Computed values

Within transition-state theory on r2SCAN+rVV10 (no better than guessing on published processes), the initial uptake of tetrakis(dimethylamido)hafnium after the inhibitor N,N-dimethylaniline (100 Pa; a layer with a one-molecule gap in each cell wherever it stays) on bare W(110) surface relative to amorphous HfO2 with 6.7 OH nm⁻² (precursor pressure at the surface 10 Pa) (remark: this method missed its lab check on sticking probabilities; first steps on ideal surfaces, not a film's selectivity; one patch of a glass that a learned potential made; this approach missed its lab check on selectivity; uptake on W(110) is rough) is found to have a log10 of the W(110)/HfO2 uptake rate ratio at 150 °C of -0.1, a log10 of the W(110)/HfO2 uptake rate ratio at 250 °C of -1.6 and a log10 of the W(110)/HfO2 uptake rate ratio at 350 °C of -3.0.